Computed values

* Ag2HgSnTeS3 (Cm): r2SCAN+rVV10 volume 26.1 A^3/atom
* Ga2SeS2 (Cc): r2SCAN meta-GGA vibrational free energy at 50 K 37 meV/atom, vibrational free energy at 100 K 34 meV/atom, vibrational free energy at 200 K 16 meV/atom, vibrational free energy at 298 K -11 meV/atom, vibrational free energy at 600 K -137 meV/atom, vibrational free energy at 1000 K -363 meV/atom
* Sr2(O2)F2 (C2/m), temp. 300 K: r2SCAN meta-GGA lattice heat conductivity 5.3 W m⁻¹ K⁻¹, lattice contribution to thermal conductivity in the isotopically pure limit 5.3 W m⁻¹ K⁻¹, lattice thermal conductivity at a grain size of 100 nm 3.9 W m⁻¹ K⁻¹, phonon thermal diffusivity D_ph 2.3 mm²/s, C_V per unit volume 2.33 MJ/(m³ K), anharmonic phonon line width in % of frequency (heat-capacity-weighted average) 3.0
* B1 InN: r2SCAN + SOC (remark: The undoped crystal's own electrons and holes change the coefficient by 10 μV/K or more up to 10¹⁹ per cm³ at 600 K and up to 10²⁰ at 900 K, and the second set's often at heavier doping and lower temperature too. Those values, of which some even have their sign reversed, hang on the gap, and on giving electrons and holes the same relaxation time. r2SCAN usually makes a gap too narrow. HSE06 gives these bands a gap of 0.96 eV) intrinsic carrier conc. (T = 300 K) 6.8e+15 per cm³, intrinsic carrier conc. (T = 600 K) 1e+18 per cm³, intrinsic carrier conc. (T = 900 K) 6e+18 per cm³
* BaS (Pm-3m), holes: r2SCAN + SOC Seebeck coefficient at room temperature and a carrier concentration of 1e+18 cm⁻³ 597 μV/K, Seebeck coefficient at room temperature and a carrier concentration of 1e+19 cm⁻³ 400 μV/K, Seebeck coefficient at room temperature and a carrier concentration of 1e+20 cm⁻³ 211 μV/K, Seebeck coefficient at room temperature and a carrier concentration of 1e+21 cm⁻³ 77 μV/K
* elpasolite-type (NH4)2NaAlF6, holes: HSE06 + SOC (remark: The holes are so heavy that they may hop rather than move in bands, which the calculation assumes) Seebeck coefficient at 600 K and a carrier concentration of 1e+18 cm⁻³ 886 μV/K, Seebeck coefficient at 600 K and a carrier concentration of 1e+19 cm⁻³ 688 μV/K, Seebeck coefficient at 600 K and a carrier concentration of 1e+20 cm⁻³ 490 μV/K, Seebeck coefficient at 600 K and a carrier concentration of 1e+21 cm⁻³ 291 μV/K
* hexagonal TaSi2: PBEsol + SOC square root of the mean-square Fermi velocity 0.43 ×10⁶ m/s, logarithmic moment ω_ln of the Eliashberg function 24 meV, root-mean-square phonon energy ħω_2 weighted by electron–phonon coupling 29 meV, electron-phonon coupling constant λ times mean square phonon energy 350 meV², phonon energy at which the cumulative electron-phonon coupling λ(ω) reaches half its total 20 meV, phonon cutoff energy 51 meV
* K2NiAs2 (Cmcm): r2SCAN+rVV10 and r2SCAN electron–LO-phonon coupling constant α_e 0.812, stabilisation energy of the electron polaron 15 meV, polaron-renormalized electron effective mass 0.39 mₑ, average LO phonon energy 18 meV